Computed values

Compound  Case  Functional  Remark  lg(k/s⁻¹) per bond from Eyring theory at 80 °C and c(etchant) = 1 mol/L
aqueous cleavage of the Si-O bond of SiF-O at a corner of the cube Si8O12, whose other corners bear H (a cluster model of SiO2) by H3PO4  explicit solvation by 3 further H2O, 1 mol dm⁻³ etchant, by an associative mechanism  LC-ωPBE-D3(BJ)/SMD//B3LYP-D4  this method missed its lab check; the change with temperature is unreliable  0.9